Relaxed structures from a DFT study of these cases:
- an N vacancy with added H near the interface of SiO2 on the polar faces of GaN
- an N vacancy near the interface of SiO2 on the polar faces of GaN

They can include metastable forms and reference structures, such as a clean host or a free molecule. Learned potentials proposed many of the starting structures, and made any amorphous part.

A periodic cell (Ga79H7N74O73Si33, charge -1, net moment 1 μB), relaxed in r2SCAN:
266
Lattice="11.4786 0 0 -0.4415 11.4701 0 0.483 -0.349 25.1699" pbc="T T T"
N 2.312 8.872 0.424
N 8.471 7.236 0.491
N 4.605 11.141 0.591
N 9.398 4.206 0.67
N 6.261 4.907 0.719
N 3.235 5.756 0.699
N 0.136 6.502 0.689
N 5.418 8.041 0.662
N 1.903 0.491 0.841
N 1.03 3.491 0.833
N 10.727 9.601 0.798
N 7.736 10.396 0.817
N 10.334 1.213 0.882
N 7.208 1.95 0.866
N 4.123 2.749 0.956
Ga 8.03 5.458 1.24
Ga 10.281 7.769 1.221
Ga 4.084 9.374 1.214
Ga 11.142 4.763 1.341
Ga 1.895 7.084 1.26
Ga 7.203 8.59 1.296
Ga 1.044 10.118 1.317
Ga 6.77 0.143 1.381
Ga 3.734 0.91 1.354
Ga 8.989 2.451 1.409
Ga 2.777 4.023 1.44
Ga 5.011 6.231 1.354
Ga 0.577 1.732 1.5
Ga 5.896 3.211 1.506
Ga 9.469 10.917 1.483
N 8.083 5.523 3.217
N 1.92 7.067 3.239
N 10.295 7.811 3.193
N 7.194 8.58 3.232
N 4.109 9.339 3.209
N 6.767 0.147 3.333
N 3.697 0.915 3.327
N 11.175 4.749 3.289
N 5.006 6.282 3.289
N 1.045 10.098 3.273
N 0.599 1.707 3.416
N 8.966 2.449 3.352
N 5.889 3.212 3.413
N 2.784 4.004 3.369
N 9.436 10.871 3.4
Ga 8.537 7.319 3.849
Ga 9.403 4.25 3.911
Ga 6.336 5.019 3.949
Ga 0.137 6.546 3.897
Ga 5.438 8.071 3.917
Ga 2.368 8.836 3.93
Ga 10.762 9.568 3.941
Ga 1.929 0.405 3.969
Ga 10.302 1.195 4.026
Ga 7.211 1.925 4.007
Ga 4.107 2.705 4.002
Ga 1.014 3.504 4.009
Ga 3.243 5.797 3.954
Ga 7.654 10.342 3.967
Ga 4.563 11.099 3.961
N 9.408 4.231 5.839
N 8.554 7.37 5.759
N 1.917 0.407 5.919
N 7.198 1.931 5.937
N 4.106 2.715 5.943
N 1.009 3.493 5.942
N 6.345 5.014 5.889
N 3.273 5.784 5.898
N 0.147 6.539 5.867
N 5.463 8.058 5.886
N 2.378 8.837 5.888
N 10.777 9.59 5.888
N 7.662 10.35 5.916
N 4.569 11.098 5.92
N 10.305 1.187 5.966
Ga 8.13 5.569 6.41
Ga 1.93 7.044 6.514
Ga 10.288 7.819 6.527
Ga 6.781 0.144 6.574
Ga 3.682 0.912 6.554
Ga 0.608 1.694 6.576
Ga 8.957 2.474 6.56
Ga 5.894 3.237 6.573
Ga 2.777 4.014 6.554
Ga 11.13 4.756 6.551
Ga 5.048 6.272 6.593
Ga 7.235 8.56 6.557
Ga 4.147 9.31 6.577
Ga 1.045 10.096 6.569
Ga 9.439 10.844 6.558
H 8.415 6.064 7.894
N 1.966 7.023 8.442
N 6.785 0.121 8.525
N 3.668 0.896 8.5
N 0.619 1.689 8.543
N 8.93 2.423 8.486
N 5.835 3.188 8.504
N 2.72 4.024 8.49
N 11.009 4.745 8.493
N 10.311 7.841 8.477
N 7.245 8.564 8.526
N 4.168 9.284 8.548
N 1.058 10.097 8.539
N 9.462 10.829 8.508
N 5.134 6.21 8.556
Ga 0.156 6.527 9.013
Ga 10.279 1.183 9.063
Ga 7.166 1.929 9.148
Ga 4.056 2.732 9.067
Ga 0.937 3.53 9.138
Ga 2.366 8.784 9.139
Ga 4.569 11.115 9.12
Ga 1.941 0.397 9.199
Ga 9.107 4.256 9.229
Ga 3.306 5.764 9.174
Ga 8.558 7.283 9.246
Ga 5.529 7.989 9.22
Ga 10.783 9.563 9.209
Ga 7.702 10.339 9.185
Ga 6.512 4.891 9.327
N 0.239 6.538 10.886
N 10.29 1.179 10.972
N 4.015 2.759 10.953
N 7.149 1.94 11.107
N 0.956 3.502 11.146
N 3.27 5.785 11.094
N 2.399 8.811 11.088
N 7.759 10.364 11.134
N 4.556 11.149 11.096
N 9.389 4.178 11.182
N 5.519 8.045 11.249
N 10.826 9.5 11.215
N 1.962 0.416 11.286
N 8.557 7.291 11.272
N 6.222 4.937 11.389
Ga 0.54 1.674 11.51
Ga 4.162 9.337 11.475
Ga 11.122 4.859 11.624
Ga 6.817 0.145 11.728
Ga 3.784 1.046 11.738
Ga 10.389 7.628 11.713
Ga 9.552 10.875 11.743
Ga 8.943 2.392 11.75
Ga 5.745 3.111 11.764
Ga 2.765 4.025 11.771
Ga 8.038 5.451 11.828
Ga 1.925 7.006 11.775
Ga 7.296 8.622 11.936
Ga 1.102 10.037 11.902
Ga 4.937 6.266 12.003
O 10.711 6.002 13.127
O 4.876 2.008 13.219
H 2.731 3.957 13.299
H 1.752 6.924 13.288
O 10.724 -0.006 13.352
O 6.113 11.211 13.448
O 8.855 1.87 13.484
O 8.215 5.324 13.623
O 1.417 9.698 13.648
O 7.396 8.919 13.74
O 4.742 6.415 13.83
Si 9.702 0.794 14.343
Si 9.652 5.549 14.282
Si 6.965 10.304 14.469
Si 4.942 2.392 14.817
O 6.043 3.605 14.887
O 10.125 4.187 14.996
O 3.092 8.073 15.026
Si 2.301 9.483 14.957
O 3.427 10.666 14.973
O 8.275 11.139 14.992
Si 3.875 6.665 15.166
O 3.492 2.886 15.332
O 9.657 6.778 15.346
O 2.774 5.457 15.358
O 10.545 1.601 15.481
O 0.96 3.426 15.71
O 5.934 10.127 15.726
O 5.404 1.161 15.751
Si 10.866 3.12 15.947
Si 2.464 3.978 15.942
Si 4.634 11.054 15.987
O 7.349 5.811 16.066
Si 6.76 4.282 16.177
O 1.419 9.601 16.295
Si 8.507 6.908 16.459
O 4.743 6.746 16.581
O 7.88 3.257 16.722
O 8.136 8.48 16.661
O 10.401 9.91 16.884
O 5.601 4.399 17.315
O 10.328 3.273 17.494
O 2.615 4.046 17.532
Si 0.402 9.625 17.514
Si 8.921 9.637 17.494
O 4.129 10.815 17.505
O 7.963 10.921 17.72
Si 5.238 5.883 17.881
O 9.086 6.452 17.901
Si 8.795 3.155 18.064
O 0.453 8.199 18.309
O 0.837 10.823 18.538
O 6.566 6.376 18.725
O 8.525 1.777 18.852
Si 2.692 4.837 18.918
O 4.033 5.753 18.95
Si 4.781 -0.153 19.025
Si 7.912 0.293 19.024
O 9.287 9.175 19.015
O 8.344 4.324 19.107
O 1.41 5.806 19.125
Si 8.107 5.932 19.084
O 6.321 0.304 19.177
O 3.891 1.184 19.266
Si 0.95 7.295 19.562
O 2.768 3.652 19.999
O 3.932 10.078 20.012
Si 1.111 -0.157 20.082
O 2.247 8.009 20.212
Si 3.049 2.1 20.315
O 1.588 1.364 20.365
Si 9.352 10.088 20.36
O 8.048 11.039 20.366
O 8.574 6.585 20.48
O 10.597 11.113 20.467
O 11.209 7.113 20.635
Si 2.801 9.353 20.928
O 1.557 10.381 21.054
Si 9.753 7.348 21.291
O 9.456 8.932 21.47
O 3.947 2.202 21.654
O 5.341 0.048 22.32
O 3.227 8.92 22.44
Si 4.837 1.492 22.786
O 9.671 6.761 22.823
O 5.727 8.977 23.378
O 6.063 2.253 23.533
O 4.931 4.483 23.485
O 11.078 4.604 23.505
O 2.341 5.061 23.534
O 1.117 7.67 23.501
O 9.803 2.241 23.586
O 8.376 4.416 23.602
O 6.985 6.582 23.635
O 1.142 1.203 23.709
O 7.795 -0.23 23.766
O 4.287 6.923 23.779
Si 2.295 8.714 23.773
O 8.321 8.66 23.814
Ga 5.608 10.717 23.766
O 9.923 10.673 23.786
O 3.713 1.065 23.944
Ga 6.617 4.017 23.946
Ga 0.775 5.912 23.906
Si 8.536 7.076 23.931
O 1.674 10.224 23.862
Si 9.809 3.78 24.017
Ga 10.878 0.908 24.084
Si 3.789 5.395 24.074
Si 5.742 7.578 24.065
Si 8.458 10.197 24.219
Si 2.332 0.301 24.255
H 7.657 1.561 25.01
H 1.531 3.082 24.98
H 11.16 9.382 24.953
H 4.669 2.421 25.111

A periodic cell (Ga79H7N74O73Si33, charge +1, net moment 1 μB), relaxed in r2SCAN:
266
Lattice="11.4786 0 0 -0.4415 11.4701 0 0.483 -0.349 25.1699" pbc="T T T"
N 2.311 8.846 0.437
N 8.466 7.198 0.508
N 4.6 11.111 0.605
N 9.391 4.177 0.699
N 6.256 4.88 0.748
N 3.232 5.732 0.719
N 0.128 6.481 0.708
N 5.417 8.008 0.689
N 1.898 0.458 0.849
N 1.026 3.462 0.84
N 10.717 9.559 0.824
N 7.727 10.352 0.848
N 10.325 1.179 0.899
N 7.197 1.922 0.894
N 4.121 2.72 0.97
Ga 10.261 7.731 1.24
Ga 4.079 9.346 1.213
Ga 3.726 0.881 1.346
Ga 11.14 4.736 1.336
Ga 8.023 5.428 1.252
Ga 1.889 7.061 1.257
Ga 7.204 8.546 1.317
Ga 1.036 10.086 1.311
Ga 6.762 0.109 1.381
Ga 8.982 2.417 1.412
Ga 2.775 3.994 1.432
Ga 5.006 6.201 1.371
Ga 0.572 1.699 1.49
Ga 5.888 3.186 1.526
Ga 9.462 10.883 1.488
N 1.908 7.043 3.249
N 10.258 7.769 3.24
N 4.097 9.314 3.223
N 6.755 0.115 3.348
N 3.686 0.89 3.336
N 11.172 4.719 3.298
N 8.072 5.486 3.255
N 4.998 6.251 3.322
N 7.194 8.53 3.281
N 1.026 10.065 3.281
N 0.59 1.671 3.415
N 8.955 2.414 3.37
N 5.878 3.193 3.447
N 2.781 3.974 3.37
N 9.423 10.833 3.417
Ga 9.403 4.215 3.896
Ga 3.224 5.767 3.946
Ga 0.129 6.518 3.887
Ga 8.514 7.257 3.914
Ga 5.416 8.048 3.92
Ga 2.353 8.813 3.925
Ga 10.749 9.532 3.942
Ga 1.919 0.371 3.958
Ga 10.297 1.156 4.008
Ga 7.194 1.894 4.001
Ga 4.094 2.677 4.004
Ga 1.016 3.465 3.981
Ga 6.329 4.996 3.976
Ga 7.639 10.31 3.965
Ga 4.547 11.075 3.957
N 9.436 4.183 5.845
N 1.902 0.372 5.92
N 7.173 1.911 5.948
N 1.024 3.447 5.918
N 3.241 5.759 5.902
N 0.13 6.518 5.872
N 8.508 7.26 5.904
N 5.424 8.045 5.905
N 2.351 8.824 5.894
N 10.748 9.539 5.907
N 7.633 10.31 5.932
N 4.546 11.085 5.928
N 10.297 1.138 5.963
N 4.097 2.695 5.966
N 6.342 5.007 5.958
Ga 8.948 2.418 6.502
Ga 11.184 4.72 6.494
Ga 8.149 5.448 6.49
Ga 1.91 7.036 6.497
Ga 10.268 7.777 6.534
Ga 9.415 10.801 6.54
Ga 6.752 0.123 6.565
Ga 3.656 0.891 6.554
Ga 0.602 1.662 6.554
Ga 5.873 3.223 6.568
Ga 2.764 3.99 6.556
Ga 4.993 6.271 6.579
Ga 7.183 8.534 6.564
Ga 4.108 9.31 6.573
Ga 1.015 10.074 6.571
N 8.906 2.436 8.437
N 11.168 4.714 8.445
N 1.896 7.057 8.431
N 6.746 0.155 8.531
N 3.635 0.909 8.512
N 0.598 1.663 8.516
N 5.855 3.28 8.533
N 2.714 4.013 8.505
N 10.201 7.773 8.505
N 7.16 8.565 8.543
N 9.417 10.798 8.498
N 4.937 6.293 8.552
N 4.107 9.323 8.554
N 0.993 10.087 8.556
Ga 10.269 1.156 9.009
Ga 9.429 4.173 9.038
Ga 0.135 6.525 9.001
Ga 7.149 1.962 9.146
Ga 4.036 2.727 9.082
H 7.59 5.829 9.134
Ga 4.528 11.136 9.137
Ga 1.895 0.394 9.233
Ga 0.983 3.442 9.191
Ga 3.155 5.785 9.192
Ga 5.421 8.042 9.233
Ga 2.317 8.802 9.151
Ga 10.731 9.543 9.223
Ga 7.651 10.367 9.176
Ga 8.473 7.409 9.305
Ga 6.071 5 9.393
N 10.204 1.196 10.882
N 0.196 6.537 10.863
N 3.962 2.767 10.966
N 9.299 4.249 10.968
N 7.096 1.972 11.091
N 3.192 5.776 11.119
N 2.348 8.807 11.1
N 7.715 10.376 11.123
N 4.511 11.161 11.121
N 0.862 3.436 11.208
N 8.488 7.297 11.238
N 1.902 0.416 11.284
N 6.15 4.955 11.348
N 5.455 8.06 11.255
N 10.766 9.495 11.264
Ga 4.097 9.356 11.51
Ga 8.896 2.44 11.639
Ga 11.068 4.855 11.575
Ga 6.775 0.172 11.712
Ga 0.402 1.576 11.722
Ga 10.343 7.604 11.717
Ga 9.513 10.922 11.69
Ga 3.716 1.051 11.756
Ga 5.684 3.105 11.795
Ga 2.684 4.005 11.81
Ga 7.976 5.461 11.779
Ga 1.86 7.013 11.801
Ga 7.228 8.648 11.932
Ga 1.075 10.048 11.931
Ga 4.856 6.292 12.023
O 10.599 6.028 13.041
O 10.959 0.368 13.176
O 4.853 2.043 13.23
H 2.693 3.941 13.333
H 1.629 6.961 13.307
O 8.963 2.058 13.41
O 6.631 -0.135 13.452
O 8.178 5.247 13.55
O 7.389 8.967 13.712
O 1.463 9.802 13.671
O 4.781 6.4 13.833
Si 9.821 0.978 14.247
Si 9.584 5.574 14.25
Si 7.064 10.396 14.422
O 8.493 11.168 14.721
Si 4.941 2.441 14.837
O 6.044 3.651 14.869
O 3.131 8.098 14.921
O 10.14 4.274 14.993
Si 2.376 9.528 14.96
O 3.554 10.66 14.957
Si 3.902 6.698 15.163
O 9.585 6.855 15.237
O 3.492 2.934 15.341
O 2.794 5.505 15.347
O 10.576 1.706 15.47
O 0.973 3.518 15.713
O 6.104 10.278 15.732
O 5.421 1.221 15.766
Si 10.887 3.224 15.964
Si 2.482 4.04 15.962
O 7.349 5.867 16.007
Si 4.727 11.101 15.996
Si 6.763 4.338 16.16
O 1.528 9.619 16.316
Si 8.5 6.966 16.426
O 4.758 6.818 16.569
O 7.895 3.323 16.7
O 8.181 8.544 16.656
O 10.494 9.887 16.858
O 5.606 4.468 17.293
O 10.337 3.359 17.494
O 2.635 4.113 17.544
Si 0.485 9.614 17.523
Si 9.018 9.665 17.498
O 4.207 10.815 17.496
O 8.107 10.99 17.681
O 9.107 6.474 17.843
Si 5.258 5.952 17.873
Si 8.8 3.218 18.055
O 0.525 8.177 18.293
O 0.893 10.807 18.558
O 6.599 6.452 18.68
O 8.547 1.835 18.828
Si 2.744 4.873 18.948
O 4.063 5.823 18.947
Si 4.862 -0.166 19.028
Si 7.997 0.328 18.994
O 9.375 9.21 19.018
O 6.406 0.281 19.139
O 8.338 4.38 19.094
Si 8.132 5.989 19.053
O 1.452 5.811 19.207
O 3.975 1.171 19.286
Si 0.989 7.314 19.59
O 2.892 3.668 19.993
O 4.02 10.059 20.01
Si 1.185 -0.13 20.09
O 2.267 8.057 20.24
O 1.636 1.409 20.313
Si 3.117 2.106 20.307
O 8.137 11.092 20.34
O 8.601 6.642 20.444
Si 9.42 10.117 20.372
O 10.685 11.11 20.516
O 11.23 7.16 20.647
Si 2.869 9.383 20.944
O 1.678 10.47 21.077
Si 9.768 7.378 21.293
O 9.46 8.96 21.487
O 3.963 2.19 21.68
O 5.364 0.033 22.325
O 3.259 8.932 22.465
Si 4.844 1.468 22.805
O 9.667 6.748 22.812
O 5.74 8.949 23.408
O 4.932 4.46 23.506
O 11.074 4.58 23.539
O 1.136 7.637 23.5
O 6.06 2.226 23.579
O 9.787 2.214 23.619
O 8.377 4.41 23.638
O 2.337 5.024 23.564
O 1.135 1.179 23.728
O 6.979 6.547 23.653
O 7.798 -0.256 23.807
O 4.281 6.902 23.8
O 8.321 8.621 23.841
Si 2.303 8.692 23.771
O 9.923 10.634 23.826
Ga 5.611 10.69 23.768
Ga 0.774 5.891 23.91
Si 8.536 7.035 23.932
O 1.646 10.186 23.881
O 3.717 1.015 23.955
Si 9.804 3.755 24.039
Ga 6.616 3.994 23.959
Ga 10.87 0.876 24.087
Si 3.787 5.371 24.087
Si 5.743 7.547 24.083
Si 8.454 10.157 24.242
Si 2.325 0.266 24.254
H 7.638 1.541 25.038
H 1.526 3.055 24.985
H 11.146 9.333 24.977
H 4.69 2.394 25.124

A periodic cell (Ga79H7N74O73Si33, charge +2), relaxed in r2SCAN:
266
Lattice="11.4786 0 0 -0.4415 11.4701 0 0.483 -0.349 25.1699" pbc="T T T"
N 2.303 8.844 0.434
N 8.457 7.194 0.51
N 4.591 11.109 0.6
N 9.381 4.176 0.713
N 3.22 5.731 0.718
N 0.119 6.478 0.71
N 5.407 8.005 0.683
N 1.887 0.458 0.847
N 1.012 3.464 0.846
N 6.246 4.877 0.757
N 10.709 9.557 0.82
N 7.718 10.349 0.848
N 10.315 1.18 0.906
N 7.191 1.92 0.9
N 4.107 2.72 0.97
Ga 8.011 5.427 1.248
Ga 1.88 7.062 1.248
Ga 10.254 7.73 1.227
Ga 4.07 9.344 1.2
Ga 3.716 0.878 1.331
Ga 11.128 4.737 1.338
Ga 7.193 8.544 1.302
Ga 1.029 10.086 1.298
Ga 6.753 0.105 1.369
Ga 8.974 2.417 1.417
Ga 2.761 3.994 1.429
Ga 4.993 6.201 1.359
Ga 0.564 1.699 1.487
Ga 5.875 3.179 1.518
Ga 9.454 10.881 1.479
N 1.898 7.04 3.249
N 10.254 7.77 3.235
N 4.09 9.31 3.218
N 6.747 0.113 3.345
N 3.676 0.886 3.33
N 11.152 4.718 3.314
N 8.059 5.487 3.275
N 4.981 6.25 3.318
N 7.182 8.53 3.275
N 1.021 10.065 3.272
N 0.582 1.673 3.419
N 8.947 2.42 3.39
N 5.862 3.182 3.447
N 2.764 3.972 3.374
N 9.414 10.832 3.414
Ga 1.911 0.369 3.947
Ga 9.389 4.217 3.905
Ga 6.3 4.987 3.944
Ga 3.21 5.764 3.939
Ga 0.123 6.519 3.88
Ga 8.511 7.272 3.887
Ga 5.406 8.045 3.908
Ga 2.346 8.812 3.913
Ga 10.748 9.535 3.924
Ga 4.537 11.071 3.944
Ga 10.292 1.151 4.001
Ga 7.182 1.886 3.997
Ga 4.073 2.669 3.994
Ga 0.999 3.466 3.986
Ga 7.63 10.309 3.95
N 1.892 0.372 5.914
N 0.99 3.455 5.933
N 9.391 4.211 5.907
N 3.233 5.749 5.903
N 0.13 6.516 5.871
N 8.514 7.281 5.9
N 5.421 8.033 5.901
N 2.349 8.822 5.889
N 10.752 9.545 5.889
N 7.627 10.305 5.924
N 4.538 11.078 5.922
N 10.286 1.138 5.963
N 7.169 1.903 5.954
N 4.073 2.688 5.963
N 6.309 4.99 5.95
Ga 8.082 5.497 6.352
Ga 3.645 0.879 6.545
Ga 0.593 1.659 6.547
Ga 8.944 2.418 6.488
Ga 5.85 3.195 6.548
Ga 11.163 4.736 6.517
Ga 1.914 7.036 6.484
Ga 10.29 7.79 6.519
Ga 9.411 10.789 6.519
Ga 6.742 0.107 6.555
Ga 2.741 3.984 6.557
Ga 4.978 6.266 6.569
Ga 7.171 8.539 6.555
Ga 4.105 9.302 6.564
Ga 1.017 10.074 6.564
N 8.866 2.256 8.426
N 1.947 7.052 8.423
N 6.736 0.101 8.524
N 3.632 0.884 8.506
N 0.588 1.655 8.512
N 5.826 3.214 8.514
N 2.67 4.001 8.511
N 11.09 4.75 8.469
N 10.274 7.795 8.486
N 7.178 8.518 8.535
N 4.125 9.292 8.548
N 9.422 10.729 8.48
N 4.997 6.252 8.555
N 1.014 10.084 8.555
Ga 10.308 1.036 9.003
H 9.298 2.969 9.004
Ga 0.202 6.549 9.001
Ga 3.985 2.696 9.08
Ga 9.277 4.899 9.144
Ga 4.519 11.104 9.137
Ga 1.899 0.389 9.238
Ga 7.091 1.89 9.159
Ga 0.907 3.446 9.202
Ga 3.17 5.76 9.195
Ga 8.537 7.4 9.247
Ga 5.439 8.019 9.241
Ga 2.339 8.8 9.155
Ga 10.765 9.532 9.23
Ga 7.655 10.33 9.173
Ga 6.013 4.89 9.388
N 10.209 1.18 10.864
N 0.207 6.527 10.863
N 3.967 2.758 10.963
N 9.302 4.263 10.975
N 7.098 1.957 11.088
N 3.203 5.762 11.115
N 2.357 8.796 11.103
N 7.721 10.364 11.115
N 4.513 11.149 11.119
N 0.855 3.426 11.217
N 8.489 7.282 11.194
N 1.906 0.41 11.284
N 6.173 4.944 11.308
N 5.462 8.05 11.252
N 10.773 9.486 11.268
Ga 4.103 9.346 11.527
Ga 8.906 2.432 11.609
Ga 11.084 4.848 11.603
Ga 6.779 0.152 11.713
Ga 0.401 1.562 11.733
Ga 10.348 7.597 11.716
Ga 9.515 10.911 11.699
Ga 3.721 1.041 11.766
Ga 5.688 3.084 11.805
Ga 2.685 3.992 11.812
Ga 7.977 5.465 11.807
Ga 1.872 7.005 11.808
Ga 7.237 8.637 11.922
Ga 1.084 10.041 11.94
Ga 4.864 6.288 12.015
O 10.582 6.046 13.034
O 10.97 0.376 13.166
O 4.863 2.039 13.23
H 2.694 3.927 13.333
H 1.638 6.927 13.312
O 6.623 -0.166 13.445
O 8.976 2.066 13.38
O 8.166 5.277 13.57
O 7.412 8.955 13.7
O 1.477 9.798 13.673
O 4.812 6.371 13.819
Si 9.824 0.989 14.236
Si 9.583 5.588 14.263
Si 7.073 10.381 14.418
O 8.499 11.17 14.686
Si 4.953 2.439 14.845
O 6.058 3.647 14.865
O 3.168 8.091 14.87
O 10.15 4.274 14.967
Si 2.397 9.514 14.959
O 3.566 10.653 14.96
Si 3.925 6.688 15.147
O 3.501 2.932 15.337
O 2.811 5.501 15.323
O 9.602 6.861 15.251
O 10.575 1.715 15.457
O 0.982 3.522 15.69
O 6.119 10.269 15.728
O 5.437 1.213 15.76
Si 10.896 3.232 15.954
Si 2.49 4.042 15.954
O 7.368 5.864 16.012
Si 4.742 11.093 16
Si 6.776 4.337 16.162
O 1.552 9.573 16.315
Si 8.512 6.971 16.439
O 4.774 6.816 16.552
O 7.906 3.319 16.695
O 8.192 8.549 16.654
O 10.514 9.876 16.853
O 5.612 4.468 17.285
O 10.347 3.372 17.48
O 2.632 4.127 17.532
Si 0.503 9.594 17.522
Si 9.038 9.664 17.499
O 4.224 10.808 17.498
O 8.134 10.994 17.675
Si 5.267 5.954 17.867
O 9.119 6.481 17.853
Si 8.812 3.22 18.051
O 0.53 8.161 18.297
O 0.916 10.791 18.55
O 6.608 6.453 18.674
O 8.567 1.836 18.823
Si 2.753 4.875 18.943
O 4.067 5.833 18.933
Si 4.884 -0.175 19.032
Si 8.019 0.328 18.99
O 9.391 9.206 19.018
O 6.429 0.273 19.132
O 8.346 4.38 19.089
Si 8.138 5.989 19.057
O 1.46 5.804 19.221
O 4 1.162 19.295
Si 0.995 7.307 19.599
O 2.919 3.664 19.976
O 4.043 10.046 20.01
Si 1.204 -0.133 20.078
O 2.27 8.058 20.245
O 1.647 1.411 20.289
Si 3.129 2.103 20.299
O 8.159 11.095 20.337
Si 9.437 10.114 20.371
O 8.602 6.639 20.451
O 10.708 11.1 20.512
O 11.236 7.154 20.655
Si 2.882 9.384 20.941
O 1.704 10.485 21.074
Si 9.772 7.376 21.294
O 9.467 8.958 21.49
O 3.955 2.193 21.686
O 5.36 0.036 22.317
O 3.258 8.934 22.47
Si 4.838 1.468 22.804
O 9.669 6.744 22.816
O 5.738 8.945 23.403
O 4.924 4.454 23.513
O 1.127 7.634 23.502
O 6.053 2.221 23.589
O 9.763 2.209 23.638
O 11.07 4.568 23.553
O 2.327 5.019 23.565
O 1.124 1.185 23.734
O 8.37 4.418 23.654
O 6.972 6.541 23.651
O 7.792 -0.258 23.812
O 4.273 6.897 23.798
O 8.316 8.614 23.846
Si 2.293 8.692 23.764
O 9.918 10.631 23.834
Ga 5.605 10.687 23.754
Ga 0.765 5.887 23.902
Si 8.53 7.026 23.927
O 1.63 10.183 23.882
O 3.712 1.007 23.956
Si 9.795 3.752 24.047
Ga 6.609 3.989 23.955
Ga 10.859 0.876 24.085
Si 3.777 5.368 24.082
Si 5.735 7.542 24.073
Si 2.314 0.265 24.248
Si 8.447 10.152 24.238
H 7.639 1.542 25.042
H 1.509 3.061 24.991
H 11.136 9.334 24.973
H 4.675 2.399 25.123
